First-principles data

r²SCAN gives decohesion at a (100) layer of zirconium atoms substituting for molybdenum in molybdenum (space group Im-3m) (Γ_Zr = 2.52 nm⁻² (1 per 4 primitive 2D cells), cell charge q = 0, cleaved between atomic planes spaced by 1.58 Å) (remark: not checked against measurements; r2SCAN probably overstates the clean faces' magnetism) a W_sep(with Zr) − W_sep(pure) per Zr atom for rigid cleavage of -1.19 eV, a maximum traction under rigid separation of 39.8 GPa and a relative change in peak traction with respect to the pure crystal of -7.3 %.